DFT results

Task: estimate the rev-vdW-DF2//r²SCAN+rVV10 result for WCp2H2 adsorbed on α-cristobalite SiO2(101) with 4.9 single silanols per nm² (coverage 0.61 per nm², intact) (remark: the same calculation in r2SCAN+rVV10 missed its lab check).
Answer: adsorption energy (negative if bound) -0.98 eV

Q: What does r²SCAN+rVV10 give for TiCl4 on GaN(0001), top Ga atoms three-quarters OH-terminated and one-quarter H2O-terminated (coverage 0.95 per nm², intact) (remark: not checked against measurements; partly dissociated, with a bond stretched by over 18%; the slab has an unscreened polarization field; the surface is metastable, as it has a lower form; a bond of the surface opens)?
A: The adsorption energy (negative if bound) is -1.51 eV.

Task: estimate the RPBE-D3//r²SCAN+rVV10 result for MeOH adsorbed on chlorinated monoclinic HfO2(-111), with 2.3 terminal Cl and 6.9 bridging Cl per nm² (coverage 0.76 per nm², intact) (remark: not checked against measurements).
Answer: adsorption energy (negative if bound) -0.27 eV

Task: estimate the r²SCAN+rVV10 result for H adatom on clean Ni(100) (coverage 1.04 per nm²) (remark: this method missed its lab check).
Answer: adsorption energy (negative if bound) -2.92 eV and adsorption energy (against half a free H2 molecule) -0.58 eV

Q: What does optB88-vdW//rev-vdW-DF2 give for CH4/γ-TiAl(110) (Al-terminated) (remark: the same calculation in rev-vdW-DF2 missed its lab check)?
A: The adsorption energy (negative if bound) is -0.14 eV.

Task: estimate the r²SCAN+rVV10 result for 1,3-dimethylimidazol-2-ylidene adsorbed on β-Si3N4(0001) with 6.0 NH2 and 6.0 NH per nm² (coverage 0.67 per nm², intact) (remark: not checked against measurements).
Answer: adsorption energy (negative if bound) -0.61 eV

Q: What does ωB97M-V//r²SCAN+rVV10 give for the H2O adsorption complex on Si0.5Ge0.5(100)-(2x1) at an hydrogen coverage of one atom per dimer atom (coverage 0.82 per nm², intact) (remark: not checked against measurements; one random arrangement of the alloy)?
A: The adsorption energy (negative if bound) is -0.27 eV.

Task: estimate the optB88-vdW//rev-vdW-DF2 result for Ru(dmpd)2 adsorbed on Ru(10-15) (dmpd: 2,4-dimethylpentadienyl) (remark: the same calculation in rev-vdW-DF2 missed its lab check; some starts fell apart, so it may be short-lived).
Answer: adsorption energy (negative if bound) -4.43 eV and formation energy (against Ru(s), CH4(g) and H2(g)) 9.52 eV